Ru₄FeAl₅ (space group P4/mmm) | PBEsol | bulk modulus: 207 GPa
Cd₄AsSe₂I (space group I4̄2m), chlorine atom occupying a selenium lattice site, 1 in every 8 substituted | r2SCAN+D3(BJ)-ATM | substitution energy: 0.45 eV
TaW3Se8 (space group P-6m2), Fe substituting for W (site 2 of 2), 1 in 9 | rev-vdW-DF2 | density of states within about 0.4 eV of the Fermi level: 0.345 states/eV per atom | spin polarisation near the Fermi level: 24.09 % | net spin moment of the cell: 1.835 μB | largest spin moment on one atom: 1.319 μB
In₃PAs₂ (space group Imm2) | r2SCAN | energy of formation: -0.38 eV/atom
BaNi3Zn2 (space group P6/mmm), neutral Ne interstitial, 36-atom cell | r2SCAN | density of states within about 0.4 eV of the Fermi level: 0.465 states/eV per atom
LaCrS₃ (space group Pnma), (001) face, t_film = 6.5 Å | PBEsol+SOC | ionization energy: 4.64 eV
Fe₂Co₂Al (space group R3̄m), (0001) face, t_film = 12.3 Å | TM | work function: 4.21 eV
BaAuAgGe2 (space group I-4m2), neutral Au vacancy, 25-atom cell | r2SCAN+SOC | density of states within about 0.4 eV of the Fermi level: 0.377 states/eV per atom
Hf₂IrAl₃ (space group P6₃/mmc) | PET-OMat-S (machine-learned potential) | elastic constant C44: 106.5 GPa | Poisson's ratio (Hill average): 0.250 | longitudinal speed of sound in a polycrystal: 5.049 km/s | transverse speed of sound in a polycrystal: 2.916 km/s | elastic Debye temperature: 376.4 K
RhPt4Cu7 (space group P-3m1) | rSCAN | density of states within about 0.4 eV of the Fermi level: 0.517 states/eV per atom
Mg2YSi2 (space group P4/mmm) | LDA | density of states within about 0.4 eV of the Fermi level: 0.344 states/eV per atom
chalcopyrite silver indium disulfide, tantalum atom occupying a silver lattice site, 1 in every 10 substituted | r2SCAN | lattice constant a: 5.874 Å | lattice constant c: 11.54 Å | mean distance from the doped site to its 4 nearest neighbours: 2.371 Å | change in volume per atom: 1.151 %
radium oxide (RaO) (space group Fm3̄m), cesium atom occupying a radium lattice site, 1 in every 16 substituted | MS-B86bl (remark: doubtful) | net spin moment of the cell: 0.994 μB
Al₂SiSe (space group I4̄2d) | PBEsol | volume: 23.3 Å³/atom
Hf₃ZrCN₃ (space group Pm3̄m), chlorine atom occupying a nitrogen lattice site, 1 in every 12 substituted | PBEsol | density of states within about 0.4 eV of the Fermi level: 0.278 states/eV per atom
MnFeNi₁₄ (space group P4/mmm), neutral nickel vacancy (site 5 of 5), vs. pure elements, 32 atoms/cell | PBEsol | defect formation energy: 1.82 eV
PbVO₃ (space group P4mm), nitrogen atom occupying an oxygen lattice site (1-fold site), dopant: N, 4.17% | TPSS | density of states within about 0.4 eV of the Fermi level: 0.191 states/eV per atom | spin polarisation near the Fermi level: 86.71 % | net spin moment of the cell: 7.003 μB | largest spin moment on one atom: 0.942 μB
BiAsSe₃ (space group R3m) | r2SCAN | calculated smallest direct gap: 0.578 eV
Hf₆CuAs₂ (space group P6̄2m), (101̄0) face, t_film = 19.0 Å | HSE06 | density of states within about 0.2 eV of the Fermi level: 0.592 states/eV per atom
PbCd₃Se₂TeS (space group Fmm2) | HSE06 | density: 5.597 g/cm³ | mean distance to the nearest neighbour: 2.667 Å | lattice constant a: 8.827 Å | lattice constant b: 8.920 Å | lattice constant c: 25.98 Å | mean distance from Te to its 4 nearest neighbours: 2.903 Å
YCuSe2 (space group P21/c), La substituting for Y, 1 in 8 | HISS | calculated widest gap near the Fermi level: 2.265 eV | calculated gap between filled and empty levels: 2.265 eV
YScRhPt (space group P4mm), neutral scandium vacancy, vs. pure elements, 32 atoms/cell | PET-OMat-S (machine-learned potential) | defect formation energy: 3.11 eV
PbFAt, Ag substituting for Pb in a sheet, 1 in 8 | PBEsol (remark: doubtful) | net spin moment of the cell: 0.123 μB | largest spin moment on one atom: 0.021 μB
Fe₅IrCo₈ (space group Amm2) | r2SCAN | calculated band gap: 0.00 eV